DFT results

compound	symmetry	theory	result
Co₂Ni₅Ga₄Sb₄(01-111) surface	R-3m	the study of adsorption in HSE06 (starting from r2SCAN+rVV10's structures)	E_ad of C using HSE06 2.74 eV
Sc₃Mg₂Mo₆In₄C₆(0001) surface	P-3c1	the study of adsorption in HSE06 (starting from r2SCAN's structures)	E_ad of C using HSE06 4.30 eV; E_ad of O using HSE06 0.25 eV; HSE06 adsorption energy of C relative to that of O 4.05 eV
Nd₂O₃(01-11) surface	P-3m1	the study of adsorption in HSE06 (starting from r2SCAN's structures)	E_ad of C using HSE06 5.02 eV
RuIr₂Zn₉(0001) surface	P6₃/mmc	the study of adsorption in HSE06 (starting from r2SCAN's structures)	E_ad of C using HSE06 4.24 eV; HSE06 adsorption energy of CH₃ 0.87 eV; HSE06-calculated ΔE_C* − ΔE_CH₃* 3.37 eV